[DFT-PBEsol] Ba2LaSbO6 in Fm-3m: volumetric mass density = 6.533 g cm⁻³, mean distance to the closest neighbouring atom = 2.240 Å, unit-cell edge length a = 8.626 Å, mean distance between the lanthanum site and the 6 closest atoms = 2.317 Å
[DFT-r2SCAN] Ba3GeO in Pm-3m: volumetric mass density = 5.368 g cm⁻³, mean distance to the closest neighbouring atom = 2.907 Å, unit-cell edge length a = 5.370 Å, mean distance between the germanium site and the 12 closest atoms = 3.797 Å